According to r²SCAN+rVV10, CF3 adsorbate on a clean TiN(100) substrate (undissociated, 0.86 molecules/nm²) has a Q_Bader(adsorbate), net of -0.75 e, a work function shift upon adsorption of 0.85 eV and an unsigned net spin moment of the adsorbate by Hirshfeld population analysis of 0.00 μ_B.
According to rev-vdW-DF2, MoI adsorbed on Mo(110) precovered with 10.7 N per nm² (1.12 nm² cell) (remark: the layer rearranges into a lower form than its reference) has an adsorbate net charge from Bader charge analysis of 1.38 e, an adsorbate-induced work function change of -0.62 eV and a highest unscaled harmonic adsorbate frequency ω_max of 337 cm-1.
At the rev-vdW-DF2 level, CH3C(CH3)NCHC/NiSi2(111) (Si-terminated) shows an adsorbate net charge from Bader charge analysis of -1.20 e, a work function change upon adsorption at one adsorbate per 1.15 nm² of -1.23 eV and a highest unscaled harmonic adsorbate frequency ω_max of 3061 cm-1.
At the rev-vdW-DF2 level, CH3C(CH)CH2 adsorbed on Ru(10-15) shows an adsorbate net charge from Bader charge analysis of -0.57 e, a work function change upon adsorption at one adsorbate per 1.35 nm² of -0.52 eV and a highest unscaled harmonic adsorbate frequency ω_max of 3025 cm-1.
At the r²SCAN+rVV10 level, Cu(111) with adsorbed GaF3 and no other surface species or termination layer (undissociated, 1.14 molecules/nm²) shows a Q_Bader(adsorbate), net of -0.62 e and a work function shift upon adsorption of 1.30 eV.
According to r²SCAN+rVV10, HNEt2 adsorbed on bare Ge(100), with buckled dimers (p(2×2)) (undissociated, 0.78 molecules/nm²) has a Q_Bader(adsorbate), net of 0.12 e and an adsorbate-induced shift of the vacuum level of -0.97 eV.
At the r²SCAN+rVV10 level, EtOH adsorbed on amorphous Si3N4 with 4.3 NH2 and 4.3 NH per nm² (undissociated, 0.86 molecules/nm²) (remark: one small patch, and a learned potential made the glass; the surface is metastable, as it has a lower form) shows a Q_Bader(adsorbate), net of -0.05 e and an adsorbate-induced shift of the vacuum level of 0.03 eV.
According to rev-vdW-DF2, adsorbed NH2 on Al/Ni-terminated NiAl(110) has an adsorbate net charge from Bader charge analysis of -0.85 e, a work function change upon adsorption at one adsorbate per 0.94 nm² of -0.50 eV and a highest unscaled harmonic adsorbate frequency ω_max of 3376 cm-1.
At the r²SCAN+rVV10 level, NbF5 on α-cristobalite SiO2(101) with 4.9 single silanols per nm² (undissociated, 0.61 molecules/nm²) shows a Q_Bader(adsorbate), net of -0.08 e and an adsorbate-induced shift of the vacuum level of 0.23 eV.
According to rev-vdW-DF2, H_ad on the Si-terminated CoSi2(111) slab already bearing 5.4 SiCl adsorbates per nm² (periodic surface cell of 1.12 square nanometres) has an adsorbate net charge from Bader charge analysis of -0.41 e, an adsorbate-induced work function change of -0.05 eV and a highest unscaled harmonic adsorbate frequency ω_max of 1501 cm-1.
According to r²SCAN+rVV10, GaMe3 adsorbed on a free sheet of graphene (coverage 0.77 per nm², intact) has a Q_Bader(adsorbate), net of -0.01 e and a work function shift upon adsorption of 0.08 eV.
According to r²SCAN+rVV10, GeH4 on hydroxylated m-HfO2(-111) (2.3 terminal OH, 2.3 bridging OH, 2.3 H2O per nm²) (undissociated, 0.76 molecules/nm²) has a Q_Bader(adsorbate), net of 0.02 e and an adsorbate-induced shift of the vacuum level of -0.11 eV.